- Ba2Sr2Pt2AuZn [P-6m2], 2 + 2 superlattice: r2SCAN+SOC (remark: doubtful: it includes the strain energy of another functional's geometry) heat of formation -0.63 eV per atom